Simulation summary

Q: What does r2SCANh give for the gold indium selenide AuIn₅Se₈ (P-42m, no. 111)?
A: The total magnetic moment per atom is 0.0 μB per atom.

Task: estimate the DFT-HSE06 result for the copper cadmium indium sulfide CuCd₂InS₄ (I-4, no. 82).
Answer: calculated smallest direct gap 1.50 eV and density 4.70 g cm⁻³

Task: estimate the DFT-PBEsol result for monoclinic InVO4 (C2/m).
Answer: total magnetic moment per atom 0.0 μB per atom

Q: What does DFT-r2SCAN give for the (110) surface of Ho3Ni6Si2 (Im-3m)?
A: The molecular NH₃ adsorption energy (DFT, r2SCAN) is -1.02 eV.

Task: estimate the PBE0 result for the iron aluminum oxide FeAl₃₁O₄₈ (R3, no. 146).
Answer: volume per atom 9 Å3/atom

Task: estimate the DFT-HSE06 result for AgSbS (Pnma, no. 62).
Answer: calculated smallest direct gap 0.87 eV and calculated E_gap with SO coupling 0.76 eV

Q: What does DFT-r2SCAN give for AgZn16Sn15As24N8 (P1)?
A: The rigidity modulus is 35 GPa and the tensile modulus is 90 GPa.

Task: estimate the r2SCAN+rVV10 result for the (11-2) surface of potassium silver telluride KAg₂Te₂ (P2₁/m, no. 11).
Answer: work function 4.6 eV